DFT results

At the HSEsol level, Y3Ru2In (P4/mmm) shows a density of states N(E) averaged over approximately EF ± 0.2 eV of 0.404 states/eV per atom. According to r²SCAN, MnO2Pd (R-3m) has a calculated band gap of 0.00 eV. According to GGA-PBEsol, La3Ru2Si3 (C2/m) has a Debye temperature from elastic wave velocities of 276.8 K. According to GW (G0W0@PBEsol), MoSi2-type AlCr2 (at a pressure of 6 GPa) has a calculated band gap of 0.00 eV.